[MEAM (force field)] monoclinic CrCoNi3 [Cm, #8]: polycrystalline shear wave velocity = 2.961 km s⁻¹, θ_D from the mean sound velocity = 442.8 K
[PBEsol] hexagonal V4In3 [P6/mmm, #191], at the lattice parameters of Ti4In3 (remark: doubtful): degree of spin polarisation around E_F = 28.14 %, largest atomic spin magnetic moment = 1.480 μ_B
[HSE06+D3] LiI [P-3m1], -1% uniaxial strain along [1-100]: theoretical min. direct gap = 5.232 eV, strain energy per atom = 0.138 meV atom⁻¹, σ_uniaxial (tensile > 0) = -0.121 GPa [measured: unstrained LiI (Fm-3m): band gap = 6.0 eV]
[optPBE-vdW] CuHg2GaTe3S [Cm]: mean atomic volume = 30.3 Å^3/atom